## trigonal SnHgSe (P3m1, no. 156)
r²SCAN+rVV10 results
ε_2 at 0.5 eV excluding the intraband (Drude) term: 0.03
ε_2 at 0.75 eV excluding the intraband (Drude) term: 3.6
ε_2 at 1 eV excluding the intraband (Drude) term: 8.1
ε_2 at 1.25 eV excluding the intraband (Drude) term: 20
ε_2 at 1.5 eV excluding the intraband (Drude) term: 24
ε_2 at 2 eV excluding the intraband (Drude) term: 30

## monoclinic TiTeSe (P2/m, no. 10)
r²SCAN+rVV10 results
ε_2 at 3 eV excluding the intraband (Drude) term: 10
ε_2 at 5 eV excluding the intraband (Drude) term: 6.5

## TlCuScS3 (P21/m)
r2SCAN results
ε_2 at 3 eV excluding the intraband (Drude) term: 4.5
ε_2 at 5 eV excluding the intraband (Drude) term: 9.8

## orthorhombic La₄SbTe₃ (Cmmm, no. 65)
r²SCAN+rVV10 results
ε_2 at 0.5 eV excluding the intraband (Drude) term: 3.4
ε_2 at 0.75 eV excluding the intraband (Drude) term: 1.2
ε_2 at 1 eV excluding the intraband (Drude) term: 0.93
ε_2 at 1.25 eV excluding the intraband (Drude) term: 1.4
ε_2 at 1.5 eV excluding the intraband (Drude) term: 1.9
ε_2 at 2 eV excluding the intraband (Drude) term: 4.0

## tetragonal CuPt₆Ta (P4/mmm, no. 123)
r2SCAN results
ε_2 at 3 eV excluding the intraband (Drude) term: 17
ε_2 at 5 eV excluding the intraband (Drude) term: 8.0

## ZrCuAgZn (F-43m)
r2SCAN results
ε_2 at 0.5 eV excluding the intraband (Drude) term: 23
ε_2 at 0.75 eV excluding the intraband (Drude) term: 34
ε_2 at 1 eV excluding the intraband (Drude) term: 29
ε_2 at 1.25 eV excluding the intraband (Drude) term: 24
ε_2 at 1.5 eV excluding the intraband (Drude) term: 19
ε_2 at 2 eV excluding the intraband (Drude) term: 12

## rhombohedral SrGe₂ (R3̄m, no. 166)
r2SCAN results
ε_2 at 0.5 eV excluding the intraband (Drude) term: 0.11
ε_2 at 0.75 eV excluding the intraband (Drude) term: 1.3
ε_2 at 1 eV excluding the intraband (Drude) term: 3.0
ε_2 at 1.25 eV excluding the intraband (Drude) term: 4.5
ε_2 at 1.5 eV excluding the intraband (Drude) term: 7.9
ε_2 at 2 eV excluding the intraband (Drude) term: 12

## orthorhombic Cu₅BaSi₂ (Immm, no. 71)
r2SCAN results
ε_2 at 0.5 eV excluding the intraband (Drude) term: 51
ε_2 at 0.75 eV excluding the intraband (Drude) term: 25
ε_2 at 1 eV excluding the intraband (Drude) term: 14
ε_2 at 1.25 eV excluding the intraband (Drude) term: 9.9
ε_2 at 1.5 eV excluding the intraband (Drude) term: 8.5
ε_2 at 2 eV excluding the intraband (Drude) term: 10